Computed values

Within LAK on r2SCAN geometries, an O atom (bonded to 1 In and 2 Zn at 1.89 to 2.08 Å) in amorphous InGaZnO4 of low density (5.24 g/cm³) (defect-free, quenched sample 6) (remark: such values missed their lab check; a learned potential made the glass) is found to have a C_Q (e²qQ/h) of ¹⁷O of 4.87 MHz.